Calculated properties

crystal, space group, system, theory, result
AlBeZn3AsS4, "C2, No. 5", P substitutional on S (PS), "r²SCAN, against HSE06's band edges", defect's classical barrier to capture 4.14 eV; peak energy of the acceptor's emission 2.17 eV
Na3CuNb2Sb2O12, P-1, -, DFT (r2SCAN), net moment 0.00 μB/atom